DFT results

compound, symmetry, system, method, remark, result
Ag2SiSe3, P21/c, -2.4% uniaxial strain parallel to [010], DFT-HSE06, without LO-TO splitting, maximum zone-center phonon frequency (no LO-TO splitting) 472 cm-1
CsKPtC2, P3m1, -, HSE12+SOC, -, V/N 27 Å3/atom
Co2RhAl3, P4/mmm, -, AM05, -, density of electronic states g(E) within roughly 0.2 eV on either side of the Fermi level 0.456 states/eV per atom; maximum local spin moment 0.006 μ_B
Nb4Mn, I4/m, +2% biaxial strain parallel to (001), DFT-PBEsol, -, lowest optical phonon frequency at Γ (imaginary shown as negative) 152.0 cm-1
KAgZnSeS, P-1, -, DFT-PBEsol, doubtful: it relaxed to a cell whose proportions differ from the given one's by over 8%, effective mass of electrons 0.29 mₑ
CaLuSeS, R3m, -, DFT-HSE06, -, computed energy gap 0.0 eV
BiSbSe3, R3m, at 3 GPa, optB88-vdW, -, V/N 27 Å3/atom
Pd3Ag, Pm-3m, -2.25% biaxial strain in the (001) plane, optB88-vdW, -, V/N 16 Å3/atom
Mn2FeNi, Pmm2, at 6 GPa, DFT-PBEsol, without LO-TO splitting, maximum zone-center phonon frequency (no LO-TO splitting) 350 cm-1
MgHfO3, R-3, on the lattice of CdHfO3, DFT-HSE06, -, computed lowest direct bandgap 5.995 eV
Rh5Cu, P4/mmm, -, DFT-r2SCAN, -, computed energy gap 0.0 eV
V3P, Pm-3n, -, r2SCAN+SOC, -, V/N 12 Å3/atom
Sc2PdAl6, P-3m1, -, DFT-r2SCAN, -, density of electronic states g(E) within roughly 0.2 eV on either side of the Fermi level 0.458 states/eV per atom
Hg4STe3, R3m, -, PET-OMat-S (machine-learned potential), -, lowest optical phonon frequency at Γ (imaginary shown as negative) 17.96 cm-1
TiZrCu2, P4mm, fixed HfZrCu2 cell, DFT-PBEsol, -, lowest optical phonon frequency at Γ (imaginary shown as negative) 137.8 cm-1
Ir2RhAl3, Cmmm, -1% biaxial strain parallel to (001), DFT-r2SCAN, -, energy relative to the unstrained structure 3.305 meV per atom; direction-averaged in-plane stress σip (positive for tension) -3.912 GPa
Mo3Ir2Cu3, Amm2, -, PET-MAD-S 1.6 (machine-learned potential), -, bulk modulus 203 GPa
HgGe2ZnTe4, C2/m, -, DFT-r2SCAN, -, V/N 26 Å3/atom
La2AlTe, Cmcm, -, BEEF-vdW, -, density of electronic states g(E) within roughly 0.2 eV on either side of the Fermi level 0.888 states/eV per atom
BaB2HfO6, R-3, -, AK13, -, effective mass of electrons 1.63 mₑ
Cu3AsTe2Se2, C2, -, HSEsol+SOC, -, density of electronic states g(E) within roughly 0.2 eV on either side of the Fermi level 0.029 states/eV per atom
WMoGeSi3, Amm2, -, DFT-PBEsol, -, computed energy gap 0.0 eV
Ga3Al2N4P, Cm, -1% biaxial strain parallel to (010), DFT-HSE06, -, computed lowest direct bandgap 1.659 eV; energy relative to the unstrained structure 2.898 meV per atom; direction-averaged in-plane stress σip (positive for tension) -3.781 GPa
Ag2Al2SSe3, C2, +3.6% uniaxial strain parallel to [100], DFT (LDA), -, energy relative to the unstrained structure 4.368 meV per atom; stress along the uniaxial loading direction (positive for tension) 1.812 GPa
AgZnVS3O, P1, -, TASK, -, effective mass of electrons 0.85 mₑ
C49-titanium disilicide, -, "biaxially strained by +2% in the (100) plane, cell otherwise fixed", OFR2, -, density of electronic states g(E) within roughly 0.2 eV on either side of the Fermi level 0.267 states/eV per atom; energy relative to the unstrained structure 10.01 meV per atom; direction-averaged in-plane stress σip (positive for tension) 5.765 GPa
Hf2V3Pt, R-3m, -0.75% uniaxial strain parallel to [0001], PET-OMAD-S (machine-learned potential), -, lowest optical phonon frequency at Γ (imaginary shown as negative) 108.3 cm-1
TaNbNi, Ima2, -, DFT-r2SCAN, -, density 11.86 g cm⁻³; avg. NN distance rNN 2.560 Å; a 4.850 Å; lattice constant b 6.197 Å; unit-cell edge length c 6.196 Å; average nearest-neighbor distance around Ta (CN = 15) 2.986 Å
1T-ZrTe2, P-3m1, +4.5% uniaxial strain along [1-100], DFT (LDA), -, V/N 29 Å3/atom
BaPb3O4, I4mm, -, DFT-HSE06, -, density 7.530 g cm⁻³; avg. NN distance rNN 2.325 Å; a 5.811 Å; unit-cell edge length c 10.75 Å; mean Ba-site bond distance (CN = 4) 2.530 Å
Cs2KNaOI2, Immm, -, DFT-r2SCAN, -, average high-frequency dielectric constant 2.977; polarization-averaged long-wavelength refractive index 1.725
Hg6S3Se2Te, P3m1, -, Stillinger-Weber (force field), -, single-crystal elastic constant C44 17.96 GPa; Poisson's ratio (Voigt–Reuss–Hill average) 0.348; aggregate compressional wave velocity VP 3.189 km s⁻¹; transverse elastic wave velocity in the polycrystal 1.538 km s⁻¹; Debye characteristic temperature from elastic data 170.8 K